Computed values

| Compound | Space group | System | measured | Method | Remark | Result |
|---|---|---|---|---|---|---|
| Hg2Zn | P-3m1 | - | - | mTASK | - | density of states within about 0.2 eV of the Fermi level 0.271 states/eV per atom |
| Ba4Tl3InAs4 | Cm | - | - | PET-OMat-S (machine-learned potential) | without LO-TO splitting | top optical phonon 156 cm⁻¹ |
| Ti2V2N3 | C2/m | - | - | WC | - | density of states within about 0.2 eV of the Fermi level 0.541 states/eV per atom |
| Mg2Hg2S3Se | R3m | -2% biaxial strain in the (11-20) plane | - | MACE-MPA-0 (machine-learned potential) | - | volume 26 Å³ per atom |
| K2TeS3 | Cc | on the lattice of Ag2TeS3 | - | HSE | - | calculated band gap 1.7 eV |
| HfPtSe3Te | P3m1 | +1.5% biaxial strain in the (0001) plane, other dimensions held | - | LDA+SOC | - | density of states within about 0.2 eV of the Fermi level 0.221 states/eV per atom |
| CaAuO2 | C2/m | - | - | GGA-PBEsol | - | lowest optical phonon at the zone centre (negative if imaginary) 76.38 cm⁻¹ |
| Ga3Al2N2P3 | R3m | - | - | SevenNet-l3i5 (machine-learned potential) | - | lowest optical phonon at the zone centre (negative if imaginary) 49.69 cm⁻¹ |
| Hf2NbSn | P4/mmm | - | - | rVV10 | - | calculated band gap 0.0 eV |
| YSc2InN4 | I4/mmm | +2% uniaxial strain along [110] | - | GW (G₀W₀@PBEsol) | - | calculated smallest direct gap 1.619 eV |
| Ca2PH | P-3m1 | - | - | r²SCAN | doubtful | hole mass (harmonic mean over directions) 1.018 m_e |
| HfVN2 | I41/amd | - | - | r2SCAN+rVV10 | not the ground state | volume 11 Å³ per atom |
| Zr3Se2Te4 | P-3m1 | - | - | rVV10 | - | energy of formation -1.0 eV per atom |
| TiIr5P | P4/mmm | - | - | HSE | - | energy of formation -0.7 eV per atom |
| LaZnPO | R-3m | - | LaZnPO (P4/nmm): band gap 1.5 eV (approximate) | optB86b-vdW | - | calculated band gap 1.1 eV |
| BeSiAs2 | Pna21 | - | - | HISS | without LO-TO splitting | top optical phonon 554 cm⁻¹ |